According to r2SCAN, Na5RhO4 (C2/m, no. 12) has a mean-field ordering temperature of 16 K and a Weiss temperature θ_W of -18 K.
At the r2SCAN level, Mg8Pd2Ag (C2/m, no. 12) shows an average Bader charge of Mg of 1.40 e, an average Bader charge of Pd of -4.01 e and an average Bader charge of Ag of -3.16 e.
According to r2SCAN, Ti6RhIr (Cmmm) has an absorption cross section per unit volume of a small sphere in water from 400 to 700 nm of 14 μm²/μm³ and an absorption cross section per unit volume of a small sphere in water from 700 to 1350 nm of 3.7 μm²/μm³.
According to r2SCAN, La2ZnAl7 (P-4m2, no. 115) has a heat of formation of -0.40 eV/atom.
At the r2SCAN+rVV10 shifted to the HSE06 gap level, Cs3InSb2 (Ibam, no. 72) shows an index of refraction for a-polarized light (589 nm) of 3.02, a refractive index for 589 nm light polarised parallel to the b-axis of 2.87 and a refractive index along the c axis at 589 nm of 3.50.
At the r2SCAN level, La2AcGaN4 (Cmcm) shows an average Bader charge of La of 1.84 e, an average Bader charge of Ga of 1.31 e, an average Bader charge of Ac of 2.02 e and an average Bader charge of N of -1.76 e.
According to r2SCAN, La2YSnC (P4/mmm, no. 123) has a Sn 5p orbital occupancy per atom of 3.1, a mean energy of the filled tin 5p states measured from the Fermi level of -1.95 eV, a C 2p orbital occupancy per atom of 3.2 and a mean energy of the filled carbon 2p states measured from the Fermi level of -2.08 eV.
According to r2SCAN, Ba2IrPtZn6 (Fm-3m, no. 225) has a plasma frequency of 3.54 eV, an rms band velocity at the Fermi level of 7.33 ×10⁵ m/s and a product of resistivity and mean free path of 31.2 ×10⁻¹⁶ Ω m².